Calculated properties

compound & system & method & remark & isotropic HFCC (11B) of the atom with the largest spin population, charge state -1 [MHz] \\
\hline
B on Si's site with added H near the interface of nitrided SiO2 on 4H-SiC(11-20) & 1.9 Å into the 4H-SiC from interface 1 & DFT-HSE06 & one site in one model; this method missed its lab check & 37.8 \\